compound  symmetry  case  method  remark  result
Na4NiPdCr2F14  C2/m  -  HSE06 hybrid DFT  doubtful: it includes the strain energy of another functional's geometry  formation energy referenced to the Imma phases of Na₂NiCrF₇ and Na₂PdCrF₇ 36.43 meV/atom
CaLa₆Te₈  No. 139  neutral vacancy on the tellurium sublattice (5-fold site), 30-atom host supercell  r²SCAN+SOC  -  mean density of states in a window of roughly ±0.4 eV centred on E_F 0.526 states/eV per atom
(110) TiAuZn₂ surface  No. 216  film thickness 4.4 Å  HSE06 hybrid DFT  -  mean density of states in a window of roughly ±0.2 eV centred on E_F 0.734 states/eV per atom
(101̄0) Y₃IrAg₂ surface  No. 164  film thickness 8.6 Å  vdW-DF-C09  -  theoretical VBM–CBM gap 0.0 eV
(010) Mg₂Pt₃Pd₈ surface  No. 2  film thickness 17.7 Å  rev-vdW-DF2  -  work function Φ 4.5 eV
TiNbGa₆  No. 123  neutral vacancy on the niobium sublattice, 32-atom supercell, elemental reference states  HSE06 hybrid DFT  doubtful: it includes the strain energy of another functional's geometry  E_f 1.9 eV
RhAu8  I4/mmm  -  HSE06 hybrid DFT  -  theoretical VBM–CBM gap 0.0 eV
(110) Fe₃Co₂Pd surface  No. 123  film thickness 7.7 Å  HSE06 hybrid DFT  -  mean density of states in a window of roughly ±0.2 eV centred on E_F 0.220 states/eV per atom; spin polarization P close to the Fermi level 2.70 %; highest spin magnetic moment among all atomic sites 3.453 μB
juangodoyite Na₂CuC₂O₆  No. 14  sodium-site lead, 1 in every 8 substituted  DSH  doubtful  theoretical largest gap near E_F 4.345 eV
(112̄0) Hf₄AuZnN₂ surface  No. 187  film thickness 4.8 Å  PET-MAD-S 1.6 (machine-learned potential)  -  specific surface energy 2.0 J m-2
(112̄0) Co₂NiAl₄ surface  No. 160  film thickness 4.1 Å  r2SCAN meta-GGA  doubtful  spin polarization P close to the Fermi level 7.06 %
Al3PAs2  P63mc  -  r2SCAN meta-GGA  -  atomic volume 22 Å³/atom
(001) pyrite-type GeN₂ surface  -  film thickness 4.7 Å  N12  -  specific surface energy 1.6 J m-2
BaScP2O8  P-3m1  Si substituting for P, 1 in 6  r2SCAN meta-GGA  -  mean density of states in a window of roughly ±0.4 eV centred on E_F 0.703 states/eV per atom
TiMo₂NbS₈  No. 44  -  rVV10  -  mean density of states in a window of roughly ±0.4 eV centred on E_F 0.282 states/eV per atom; spin polarization P close to the Fermi level 19.46 %; highest spin magnetic moment among all atomic sites 0.385 μB
BaIrPtO₆  No. 149  neutral vacancy on the oxygen sublattice, 27-atom host supercell  DFT (PBEsol)  doubtful: the moment doesn't fit the electron count, so bands are partly filled on this k-mesh  mean density of states in a window of roughly ±0.4 eV centred on E_F 0.626 states/eV per atom; spin polarization P close to the Fermi level 3.70 %; net spin magnetic moment per cell 2.897 μB; highest spin magnetic moment among all atomic sites 0.659 μB
Pt₉ZnSn₂  No. 123  neutral zinc antisite on the platinum site (site 3 of 4), 24-atom host supercell  HSE06 hybrid DFT  -  mean density of states in a window of roughly ±0.4 eV centred on E_F 0.352 states/eV per atom
CuZn3Ga  Cmcm  (110) surface, 8.1 Å film  HSE06 hybrid DFT  -  mean density of states in a window of roughly ±0.2 eV centred on E_F 0.259 states/eV per atom
Mg3CrN4  Pmn21  O substituting for N (site 2 of 3), 1 in 16  r²SCAN+rVV10  doubtful: it includes the strain energy of another functional's geometry  ΔE_sub -3.1 eV
RbTbS₂  No. 166  rubidium-site cesium, 1 in every 7 substituted  DFT (PBEsol)  -  net spin magnetic moment per cell 42 μB; highest spin magnetic moment among all atomic sites 5.864 μB
In₆Se₅S  No. 156  indium-site gallium (site 2 of 6), 1 in every 18 substituted  vdW-DF3-opt2  doubtful: it includes the strain energy of another functional's geometry  ΔE_sub -0.1 eV
Ni₆SiSb  No. 123  silicon-site copper, 1 in every 4 substituted  r²SCAN+SOC  -  ΔE_sub 1.7 eV
Ga₂B₅N₆As  No. 8  neutral vacancy on the nitrogen sublattice (site 4 of 6), 42-atom supercell, elemental reference states  r²SCAN+D4  doubtful: it includes the strain energy of another functional's geometry  E_f 2.6 eV
InPS₂Se₂  No. 5  -  DFT-LDA  -  hole effective mass (harmonic mean over directions) 0.625 mₑ